First-principles data

monoclinic HfO2 (space group P21/c), F on O's site, charge 0, spin 1/2, on the O site with 3 Hf at a mean 2.08 Å, about C1 symmetry, nucleus: Hf with 7 O at 2.07 to 2.25 Å, 3.2 Å from the atom with the most spin / PBEsol on HSE06 geometries (remark: hardly checked against measurements for such a metal; the orbital term is left out, and may be large; the isotropic part lacks core polarization) / ¹⁷⁷Hf isotropic hyperfine parameter a_iso: -10.2 MHz / ¹⁷⁷Hf anisotropic hyperfine parameter b (A∥ = a + 2b): 5.23 MHz